Computed values

HSEsol gives the (110) surface of Gd2Ge2O7 (C2/m) (11.1 Å film) an IP of 7.40 eV.